Simulation summary

PET-OMat-S+D3(BJ) (machine-learned potential) gives BaP (Immm, no. 71) a mean lattice thermal conductivity at 300 K of 5.209 W/(m K) and a mean lattice thermal conductivity at 300 K with a single isotope of each element of 5.226 W/(m K).

HSE12s gives Zn₂PdNiAs₂ (P4̄m2, no. 115) (+1.5% strain applied along the [100] axis) a volume of 16.1 Å³ per atom.

PBEsol+DMFT predicts that NbGa (Cmcm) has a largest lasting moment of a d shell in the paramagnet of 0.083 μB, a largest instantaneous moment of a d shell of 1.731 μB and a mass enhancement of the quasiparticles of 1.106.

optPBE-vdW gives AlLaSi₂ (P3̄m1, no. 164) a density of states within about 0.2 eV of the Fermi level of 0.331 states/eV per atom.